SiO$_2$ (amorphous, dried, strained and exposed Si, free OH: 1.4/nm²), C atom (bonded to 3 H and C; 0.9 Å above the adsorbate-free surface's top heavy atom) of intact adsorbed iPrOH, adsorption density 0.69 nm⁻²; r2SCAN ΔSCF on r2SCAN+rVV10 geometries (remark: not checked against measurements; one small patch, and a learned potential made the glass; the surface is metastable, as it has a lower form; at best metastable, as a reacted form is lower); C 1s XPS binding-energy shift relative to C bonded to 3 H and C in gaseous propan-2-ol, mean over 2 such atoms 0.59 eV; initial-state part of the C 1s shift (relative to C bonded to 3 H and C in gaseous iPrOH, a mean over 2 such atoms) 1.36 eV; final-state (screening) part of the C 1s shift (relative to C bonded to 3 H and C in gaseous iPrOH, a mean over 2 such atoms) -0.77 eV